DFT results

HSE06-D3(BJ)//r2SCAN+rVV10 with a ωB97M-V cluster correction run on Cl/α-cristobalite SiO2(101) at a coverage of 4.9 nm⁻², etch step (*O)3SiCl + HF(g) → (*O)3SiF + HCl(g) (HF replacing Cl), periodic slab with a lateral area of 1.63 nm² (remark: r2SCAN+rVV10 missed its lab check on barriers) finished: ΔE‡ relative to the adsorbed reactants = 1.40 eV, relative TS energy (separated reactants = 0) = 1.23 eV, energy barrier for the back reaction from the adsorbed product complex = 1.92 eV, overall reaction barrier, taken as the greatest climb from any state to a later one on the energy profile including desorption = 1.40 eV
RPBE//r2SCAN+rVV10 run on H-covered Si(001)-2×1 with rebonded SB steps, reaction H* + H* → H2(g) (recombinative desorption) at two neighbouring rebonded atoms at a step's foot (Si-H and Si-H), 4.73 nm² cell (remark: r2SCAN+rVV10 missed its lab check on barriers) finished: activation energy = 2.14 eV, reverse barrier height with respect to the products in their adsorbed state = 0.01 eV, energetic span of the reaction path, desorption included (largest rise from any state to a later one) = 2.14 eV
HSE06-D3(BJ)//r2SCAN+rVV10 run on otherwise clean Si(001)-2×1, with one Ge atom just under the site, reaction Cl* + H* → HCl(g) (recombinative desorption) at neighbouring atoms of two dimers in one row (Si-Cl and Si-H), 2.36 nm² cell (remark: r2SCAN+rVV10 missed its lab check on barriers; no saddle was found) finished: activation energy = 2.68 eV
rev-vdW-DF2//r2SCAN+rVV10 run on bare monoclinic HfO2(-111), ligand transfer O* + CF4 → O-CF3* + F*, which hands F to a top Hf atom (originally bonded to 6 O), 1.31 nm² cell (remark: not checked against measurements) finished: intrinsic barrier from the adsorbed state = 1.84 eV, transition-state energy vs. reactants at infinite separation = 1.58 eV, reverse reaction barrier = 3.47 eV, overall energy barrier (largest energy rise from any state to any later state) = 1.84 eV
HSE06-D3(BJ)//r2SCAN+rVV10 run on amorphous Si3N4 with 4.3 NH2 and 4.3 NH per nm², reaction benzotriazole → C6H4N3* + H* (by N-H scission, opening one of the surface's Si-N bonds), 1.16 nm² cell (remark: r2SCAN+rVV10 missed its lab check on barriers; its edge-sharing tetrahedra may be unusually reactive; one patch of a glass that a learned potential made; the slab has a lower form) finished: transition-state energy relative to the adsorbed state = 0.52 eV, ETS − E(separated reactants) = -0.64 eV
r2SCAN+rVV10 run on bare TiN(100), etch step *Ti + *NH2 + HF(g) → *Ti-F + NH3(g) (HF turning NH2 into NH3; once the site has reacted with 2 HF), 1.16 nm² cell (remark: not checked against measurements; a barrierless path may exist; a higher saddle may lie on the way; its electronic state is in doubt; the saddle covers only a later part of the step) finished: activation energy from the initial state = 0.45 eV, transition-state energy vs. reactants at infinite separation = -1.64 eV, effective barrier including desorption, defined as the largest rise from any state to a later state = 1.47 eV